Calculated properties

Formula & Symmetry & Case & Method & Remark & Phonon frequency at 50% cumulative lattice thermal conductivity [THz] & Phonon mean free path at 50% cumulative thermal conductivity [nm] \\
\hline
wurtzite aluminum nitride & - & interstitial Cr atom, RTA at 300 K, q = +3, S = 3/2, n$_{def}$ = 1×10²⁰ cm⁻³, without phonon–carrier scattering & r2SCAN + T-matrix and Boltzmann transport & this method missed its lab check on dopants that give free carriers; the defect's scattering is probably a little low; leaves out scattering by the defect's spin or reorientation & 3.0 & 690 \\
MgO & Fm-3m & interstitial Fe, charge +3, 5 unpaired electrons, no free-carrier scattering, 1e20 defects/cm³, 300 K, relaxation-time approximation & r2SCAN + T-matrix and Boltzmann transport & this method missed its lab check on dopants that give free carriers; the defect's scattering is probably a little low; leaves out scattering by the defect's spin or reorientation & 6.3 & 20 \\
β-gallium(III) oxide & C2/m & interstitial P atom, defect charge +5, conc. 1E20 cm-3, temp. 300 K, relaxation-time approx., w/o free-carrier scattering & PBEsol (partly with r2SCAN force constants) + T-matrix and Boltzmann transport & the same calculation in r2SCAN missed its lab check on dopants that give free carriers; the defect's scattering is probably a little low; rough, as a distortion around the defect is nearly unstable & 2.1 & 24 \\
boron nitride (BN) & F$\bar{4}$3m & interstitial Mg atom, uncharged defects at 1E20/cm3, 300 K, relaxation-time approx. & HSE06 (partly with r2SCAN force constants) + T-matrix and Boltzmann transport & the same calculation in r2SCAN missed its lab check; from a small supercell, whose images affect the defect strongly & 4.5 & 720 \\
4H-silicon carbide & - & substitutional Ru impurity at the C site, polytype 4H, quasicubic carbon site, 1×10^20 charge-neutral defects per cm³, RTA solution at 300 K & HSE06 (partly with r2SCAN force constants) + T-matrix and Boltzmann transport & the same calculation in r2SCAN missed its lab check; from a small supercell, whose images affect the defect strongly; rough, as it relaxed to another structure than r2SCAN's; that move may be an artifact of one k-point & 2.1 & 1500 \\
cubic BAs & F-43m & Na on B's site, charge -2, Na relaxed off the site, like an interstitial beside a vacancy, no free-carrier scattering, 1e20 defects/cm³, 300 K, relaxation-time approximation & PBEsol (partly with r2SCAN force constants) + T-matrix and Boltzmann transport & the same calculation in r2SCAN missed its lab check on dopants that give free carriers; from a small supercell, whose images affect the defect strongly; rough, as a distortion around the defect is nearly unstable & 1.4 & 1200 \\
β-silicon nitride & - & substitutional Bi impurity at the Si site, charge state -1, off-site Bi (interstitial–vacancy-like), free-carrier scattering neglected, defect concentration 1×10²⁰ cm⁻³, 300 K, RTA & PBEsol (partly with r2SCAN force constants) + T-matrix and Boltzmann transport & the same calculation in r2SCAN missed its lab check on dopants that give free carriers; the defect's scattering is probably a little low; this method makes the pure crystal's conductivity far too high & 5.0 & 36 \\
zinc blende GeSi & - & substitutional W impurity at the Ge site, ordered host, 1×10²⁰ defects per cm³ in charge state -2, at 300 K, within the RTA, excluding free-carrier scattering & HSE06 (partly with r2SCAN force constants) + T-matrix and Boltzmann transport & the same calculation in r2SCAN missed its lab check on dopants that give free carriers; from a small supercell, whose images affect the defect strongly; the real, disordered material conducts heat much less well & 1.4 & 570 \\
monoclinic hafnia & P2$_1$/c & substitutional Se impurity at the O site, O3c site, q = 0, off-site Se, n$_d$ = 1×10^20 cm⁻³, T = 300 K, single-mode RTA & HSE06 (partly with r2SCAN force constants) + T-matrix and Boltzmann transport & the same calculation in r2SCAN missed its lab check; the host's anharmonic force constants fit less well than usual & 2.1 & 38 \\
wurtzite GaN & P63mc & interstitial Ta, charge +3, no free-carrier scattering, 1e20 defects/cm³, 300 K, relaxation-time approximation & HSE06 (partly with r2SCAN force constants) + T-matrix and Boltzmann transport & the same calculation in r2SCAN missed its lab check on dopants that give free carriers; the defect's scattering is probably a little low; rough, as a distortion around the defect is nearly unstable & 2.7 & 66 \\
α-aluminum oxide & R$\bar{3}$c & interstitial Mn atom, RTA at 300 K, q = +3, S = 2/2, n$_{def}$ = 1×10²⁰ cm⁻³, without phonon–carrier scattering & HSE06 (partly with r2SCAN force constants) + T-matrix and Boltzmann transport & the same calculation in r2SCAN missed its lab check on dopants that give free carriers; the defect's scattering is probably a little low; leaves out scattering by the defect's spin or reorientation & 3.9 & 65 \\
bixbyite indium(III) oxide & Ia$\bar{3}$ & substitutional Si impurity at the O site, charge state +4, off-site Si (interstitial–vacancy-like), free-carrier scattering neglected, defect concentration 1×10²⁰ cm⁻³, 300 K, RTA & PBEsol (partly with r2SCAN force constants) + T-matrix and Boltzmann transport & the same calculation in r2SCAN missed its lab check on dopants that give free carriers; the defect's scattering is probably a little low & 1.1 & 83 \\